According to DFT (r2SCAN), an In atom (bonded to 6 O; 3.71 Å from the defect) at an O vacancy (charge 0; the missing O was bonded to 2 In and 1 Ga; nearest metals Ga at 1.6 Å, In at 1.9 Å, In at 2.6 Å, In at 3.5 Å and In at 3.7 Å) in amorphous mixed oxide of indium, gallium and zinc in the atomic proportions 3:1:1 (remark: such values missed their lab check, which had only other elements; a learned potential made the glass; it may ionize in a larger cell) has a C_Q(¹¹⁵In) of -242 MHz and an asymmetry ηQ of the quadrupole coupling tensor of 0.25. According to DFT (r2SCAN), an In atom (bonded to 5 O; to 6 O without the defect; 3.34 Å from the defect) at interstitial H (charge -1; as a hydroxyl; nearest metals Zn at 2.4 Å, Zn at 2.5 Å, Zn at 2.5 Å, Zn at 2.5 Å and Zn at 2.6 Å) in non-crystalline In-Zn oxide of metal composition In:Zn = 1:5 (remark: such values missed their lab check, which had only other elements; a learned potential made the glass; it may ionize in a larger cell; metals trap two of the electrons, and in HSE06 such forms are almost never as stable as charge +1) has a C_Q(¹¹⁵In) of 118 MHz and an asymmetry ηQ of the quadrupole coupling tensor of 0.33. According to DFT (r2SCAN), an In atom (bonded to 6 O at 2.09 to 2.33 Å) in InGaZnO4 (amorphous, low density, 5.24 g/cm³) (defect-free, quenched sample 5) (remark: such values missed their lab check, which had only other elements; a learned potential made the glass) has a C_Q(¹¹⁵In) of -235 MHz and an asymmetry ηQ of the quadrupole coupling tensor of 0.68. At the LAK on r²SCAN geometries level, an In atom (bonded to 6 O at 2.08 to 2.43 Å) in amorphous mixed oxide of indium, gallium and zinc in the atomic proportions 3:1:2 (defect-free, quenched sample 7) (remark: such values missed their lab check, which had only other elements; a learned potential made the glass) shows a C_Q(¹¹⁵In) of 249 MHz. At the r²SCAN with semicore states level, an In atom (bonded to 6 O at 2.09 to 2.34 Å) in amorphous In-Ga-Zn oxide (In:Ga:Zn = 4:1:1) (defect-free, quenched sample 3) (remark: such values missed their lab check, which had only other elements; a learned potential made the glass) shows a C_Q(¹¹⁵In) of -210 MHz. At the HSE06 on r²SCAN geometries level, an In atom (bonded to 6 O; 3.84 Å from the defect) at an O vacancy (charge 0; the missing O was bonded to 2 In and 2 Zn; nearest metals Zn at 1.6 Å, In at 1.9 Å, In at 2.2 Å, Zn at 2.4 Å and In at 3.5 Å) in amorphous mixed oxide of indium, gallium and zinc in the atomic proportions 2:1:1 (remark: such values missed their lab check, which had only other elements; a learned potential made the glass) shows a C_Q(¹¹⁵In) of -109 MHz. At the r²SCAN with semicore states level, an In atom (bonded to 6 O at 2.18 to 2.30 Å) in amorphous mixed oxide of indium, gallium and zinc in the atomic proportions 10:1:1 (defect-free, quenched sample 4) (remark: such values missed their lab check, which had only other elements; a learned potential made the glass) shows a C_Q(¹¹⁵In) of 213 MHz. At the LAK on r²SCAN geometries level, an In atom (bonded to 6 O; 2.82 Å from the defect) at interstitial H (charge -1; as a hydroxyl; nearest metals Zn at 2.3 Å, Zn at 2.4 Å, Zn at 2.8 Å, Zn at 2.8 Å and In at 2.8 Å) in amorphous mixed oxide of indium, gallium and zinc in the atomic proportions 5:1:6 (remark: such values missed their lab check, which had only other elements; a learned potential made the glass; it may ionize in a larger cell; metals trap two of the electrons, and in HSE06 such forms are almost never as stable as charge +1; includes a lasting rearrangement of the glass) shows a C_Q(¹¹⁵In) of 178 MHz. According to LAK on r²SCAN geometries, an In atom (bonded to 6 O at 2.05 to 2.30 Å) in non-crystalline In-Zn oxide of metal composition In:Zn = 2:1 (defect-free, quenched sample 2) (remark: such values missed their lab check, which had only other elements; a learned potential made the glass) has a C_Q(¹¹⁵In) of -170 MHz. At the HSE06 on r²SCAN geometries level, an In atom (bonded to 5 O at 2.03 to 2.27 Å) in amorphous mixed oxide of indium, gallium and zinc in the atomic proportions 3:2:1 (defect-free, quenched sample 2) (remark: such values missed their lab check, which had only other elements; a learned potential made the glass) shows a C_Q(¹¹⁵In) of 131 MHz. According to LAK on r²SCAN geometries, an In atom (bonded to 5 O; 3.72 Å from the defect) at an O vacancy holding one H (charge +1; as H on metal; the missing O was bonded to 4 In; nearest metals In at 2.1 Å, In at 2.2 Å, In at 2.3 Å, In at 3.0 Å and Ga at 3.3 Å) in amorphous In-Ga oxide (In:Ga = 3:1) (remark: such values missed their lab check, which had only other elements; a learned potential made the glass) has a C_Q(¹¹⁵In) of -226 MHz. At the DFT (r2SCAN) level, an In atom (neighbours O at 2.06, 2.10, 2.12 and 2.15 Å; H at 1.88 Å; nearest metal Ga at 3.18 Å; 1.88 Å from the defect) at interstitial H (charge -1; as H on metal; nearest metals In at 1.9 Å, In at 1.9 Å, In at 2.8 Å, In at 3.0 Å and In at 3.3 Å) in non-crystalline In-Ga oxide of metal composition In:Ga = 2:1 (remark: such values missed their lab check, which had only other elements; a learned potential made the glass; usually not the lowest form at this charge; includes a lasting rearrangement of the glass) shows a C_Q(¹¹⁵In) of 191 MHz and an asymmetry ηQ of the quadrupole coupling tensor of 0.61. According to DFT (r2SCAN), an In atom (neighbours O at 2.05, 2.06, 2.16, 2.25, 2.37 and 2.51 Å; nearest metal Zn at 3.24 Å; 2.63 Å from the defect) at interstitial H (charge +1; as a hydroxyl; nearest metals Ga at 2.5 Å, In at 2.5 Å, In at 2.6 Å, Ga at 2.7 Å and In at 2.8 Å) in amorphous In-Ga-Zn oxide (In:Ga:Zn = 4:2:3) (remark: such values missed their lab check, which had only other elements; a learned potential made the glass) has a C_Q(¹¹⁵In) of -346 MHz and an asymmetry ηQ of the quadrupole coupling tensor of 0.71. At the HSE06 on r²SCAN geometries level, an In atom (with a share of the trapped electrons; neighbours O at 2.12, 2.16 and 2.23 Å; nearest metal In at 2.84 Å; 2.12 Å from the defect) at an O vacancy (charge 0; the missing O was bonded to 4 In; nearest metals In at 2.1 Å, In at 2.2 Å, In at 2.6 Å, In at 2.7 Å and Zn at 3.3 Å) in amorphous In-Zn oxide (In:Zn = 5:1) (remark: such values missed their lab check, which had only other elements; a learned potential made the glass; the structure isn't a minimum in HSE06; the sign means little, as η is near 1) shows a C_Q(¹¹⁵In) of -182 MHz and an asymmetry ηQ of the quadrupole coupling tensor of 0.94. At the HSE06 on r²SCAN geometries level, an In atom (bonded to 6 O; 3.01 Å from the defect) at interstitial H (charge -1; as H on metal; nearest metals In at 1.8 Å, In at 2.0 Å, In at 2.2 Å, In at 3.0 Å and In at 3.4 Å) in amorphous-phase In2O3 (remark: such values missed their lab check, which had only other elements; a learned potential made the glass; usually not the lowest form at this charge; includes a lasting rearrangement of the glass; the sign means little, as η is near 1) shows a C_Q(¹¹⁵In) of 156 MHz. According to HSE06 on r²SCAN geometries, an In atom (bonded to 6 O; 3.76 Å from the defect) at interstitial H (charge -1; as a hydroxyl; nearest metals In at 2.5 Å, Zn at 2.7 Å, Zn at 2.7 Å, Zn at 2.7 Å and Zn at 2.7 Å) in amorphous mixed oxide of indium, gallium and zinc in the atomic proportions 1:1:4 (remark: such values missed their lab check, which had only other elements; a learned potential made the glass; metals trap two of the electrons, and in HSE06 such forms are almost never as stable as charge +1; includes a lasting rearrangement of the glass) has a C_Q(¹¹⁵In) of 112 MHz. According to HSE06 on r²SCAN geometries, an In atom (bonded to 5 O; 3.90 Å from the defect) at interstitial H (charge +1; as a hydroxyl; nearest metals Zn at 2.4 Å, In at 2.7 Å, In at 2.9 Å, In at 2.9 Å and In at 2.9 Å) in amorphous In-Ga-Zn oxide (In:Ga:Zn = 5:1:3) (remark: such values missed their lab check, which had only other elements; a learned potential made the glass; includes a lasting rearrangement of the glass) has a C_Q(¹¹⁵In) of -321 MHz. According to LAK on r²SCAN geometries, an In atom (bonded to 5 O; 3.58 Å from the defect) at interstitial H (charge -1; as a hydroxyl; nearest metals Ga at 2.4 Å, In at 2.6 Å, In at 2.7 Å, Ga at 2.8 Å and Ga at 2.9 Å) in non-crystalline In-Ga oxide of metal composition In:Ga = 1:1 (remark: such values missed their lab check, which had only other elements; a learned potential made the glass; the structure isn't a minimum in HSE06; metals trap two of the electrons, and in HSE06 such forms are almost never as stable as charge +1; includes a lasting rearrangement of the glass) has a C_Q(¹¹⁵In) of 237 MHz. According to LAK on r²SCAN geometries, an In atom (with a share of the trapped electrons; neighbours O at 2.18, 2.21, 2.27, 2.35 and 2.41 Å; nearest metal Zn at 2.71 Å; 2.0 Å from the defect) at an O vacancy (charge 0; the missing O was bonded to 2 In and 3 Zn; nearest metals Zn at 1.7 Å, In at 2.0 Å, Zn at 2.2 Å, Zn at 2.6 Å and In at 2.6 Å) in non-crystalline In-Zn oxide of metal composition In:Zn = 1:1 (remark: such values missed their lab check, which had only other elements; a learned potential made the glass; the sign means little, as η is near 1) has a C_Q(¹¹⁵In) of 215 MHz and an asymmetry ηQ of the quadrupole coupling tensor of 0.93.